Task: estimate the r2SCAN with spin–orbit coupling result for holes in PbHfS3 in Pnma.
Answer: Seebeck coefficient at 300 K (doping 1e+18 per cm³) 556 μV/K, Seebeck coefficient at 300 K (doping 1e+19 per cm³) 360 μV/K, Seebeck coefficient at 300 K (doping 1e+20 per cm³) 181 μV/K and Seebeck coefficient at 300 K (doping 1e+21 per cm³) 43 μV/K

Q: What does HSE06 with spin–orbit coupling give for holes in ZnC₈O₄F₄·4H₂O in P1̄, #2 (remark: The holes are so heavy that they may hop rather than move in bands, which the calculation assumes)?
A: The Seebeck coefficient at 300 K (doping 1e+18 per cm³) is 753 μV/K, the Seebeck coefficient at 300 K (doping 1e+19 per cm³) is 554 μV/K, the Seebeck coefficient at 300 K (doping 1e+20 per cm³) is 355 μV/K and the Seebeck coefficient at 300 K (doping 1e+21 per cm³) is 149 μV/K.